DFT results

Task: estimate the r2SCAN result for MgZrRhCu [F-43m].
Answer: volume 16.3 Å^3/atom

Task: estimate the r2SCAN result for BaAuSi [P-6m2].
Answer: ε2 at 0.5 eV excluding the intraband (Drude) term 2.2, ε2 at 0.75 eV excluding the intraband (Drude) term 4.6, ε2 at 1 eV excluding the intraband (Drude) term 19, ε2 at 1.25 eV excluding the intraband (Drude) term 27, ε2 at 1.5 eV excluding the intraband (Drude) term 24 and ε2 at 2 eV excluding the intraband (Drude) term 12